Cl substituting for Ir at the Σ3 (112)[1-10] symmetric tilt grain boundary in IrAl with the CsCl structure, area per solute atom of 0.88 nm² | RPBE (remark: not checked against measurements) | segregation energy at the most stable site, relative to a substitutional site in bulk IrAl (negative = favorable segregation) -1.31 eV